Computed values

Within HSE06 on r2SCAN geometries, an O atom (bonded to 1 In, 1 Ga and 1 Zn; to 1 In and 2 Ga without the defect; 3.98 Å from the defect) at an O vacancy (charge +2; the missing O was bonded to 1 Ga and 2 Zn; nearest metals Zn at 2.2 Å, Ga at 2.5 Å, Zn at 2.8 Å, Ga at 3.1 Å and Ga at 3.5 Å) in amorphous-phase InGaZnO4 (remark: such values missed their lab check; a learned potential made the glass) is found to have a ¹⁷O quadrupolar coupling constant C_Q of 5.28 MHz.